Calculations on the orthorhombic SrHfO3(100) surface in Pnma, No. 62 (11.6 Å slab) with r2SCAN+D3(BJ)-ATM yield a surface energy per unit area of 1.60 J/m².